| formula | system | theory | remark | N IAO charge (ground state) [e] |
|---|---|---|---|---|
| amorphous In<sub>2</sub>O<sub>3</sub> with an amorphous HfO<sub>2</sub> overlayer | added N atom (bonded to 1 In at 2.07 Å and 3 Hf at 2.12 to 2.25 Å; 1.5 Å into the amorphous HfO2 from the interface) at an O vacancy with 2 N in place of 2 O beside it (charge +3; spin moment 1 μB; 1.0 Å into the amorphous In2O3 from the interface) in a stack | HSE06 | one small model of the interface; includes a wider rearrangement of the stack; an unsure alignment; atoms move off their sites; the defect has rebonded away from its first site | -0.96 |
| Si(001)–Si<sub>3</sub>N<sub>4</sub> interface | N atom (bonded to 3 Si at 1.73 to 1.74 Å; 2.8 Å from the defect's centre; 3.7 Å into the amorphous Si3N4 from the other interface) at an N vacancy (charge 0; spin moment 1 μB; 4.3 Å into the amorphous Si3N4 from the interface) in a stack | HSE06 | one small model of the interface | -1.11 |